First-principles data

Task: estimate the PBEsol result for the band of the symmetric N-H stretch of NH2 bonded to Hf and Si (one mode per cell) at the reacting site after the step N-H* + HfCl4 → N-HfCl3* + HCl on α-cristobalite SiO2(101) with 4.9 NH2 per nm² (1.6 nm² cell) (remark: such values missed their lab check in r2SCAN+rVV10; one of several forms of this termination; the product may have lower forms).
Answer: harmonic wavenumber 3259 cm-1

Task: estimate the PBEsol at r2SCAN's lattice result for a complex of a Sb substitutional and a N substitutional in Si (charge 0, C3v symmetry, local vibrational mode: the only one, 2-fold degenerate).
Answer: harmonic wavenumber (64-site cell, one k-point) 685 cm-1